At the PBEsol level, Ca$_{Mg}$ (q = 0) (14-fold site) in CaMg$_6$Cu$_6$ (space group P6/mmm, no. 191) (39-atom simulation cell, with respect to the elemental phases) shows a defect formation enthalpy ΔH$_f$ of 0.3 eV.
At the PBEsol level, the SrCa$_2$N$_2$ (11-20) surface (space group P-3m1, no. 164) (d$_{slab}$ = 5.9 Å) shows an ionization potential of 2.8 eV.